First-principles data

With HSE, we obtain for a (11-20)-oriented ZnMgPI surface (P3m1, No. 156) (6.4 Å thick layer) a calculated smallest direct gap of 2.499 eV. With GGA-PBEsol, we obtain for NbTi2Hf2C2N3 (Imm2, No. 44) a volume of 10.7 Å³/atom. With optB88-vdW, we obtain for Al5Cu2Rh5NbTi (P4mm, No. 99) (remark: doubtful: it includes the strain energy of another functional's geometry) a formation energy of -0.71 eV/atom. With MACE-MPA-0+D3(BJ) (machine-learned potential), we obtain for a neutral In vacancy in GaInN2 (P3m1) (36-atom cell, from the pure elements) a formation energy of 4.96 eV. Calculations on WReO6 (P4/mmm) with GGA-PBEsol yield a lattice constant a of 5.358 Å and a lattice constant c of 3.785 Å. Calculations on the (11-20) surface of GaAl3N3P (P3m1) (6.6 Å film) with r²SCAN yield an electron affinity of 3.62 eV. With GGA-PBEsol, we obtain for a (010)-oriented La2OS2 surface (Pnma, No. 62) (6.1 Å thick layer) a mean distance to the nearest neighbour of 2.485 Å, a distance between the film's outermost nuclei of 6.038 Å and a shortest distance between two atoms of 2.118 Å. With HSE06@PBE, we obtain for a film with its surfaces parallel to the (010) planes of SnBaS2 (about 12 Å thick, with calcium in place of the outermost barium) an electron affinity of 2.29 eV.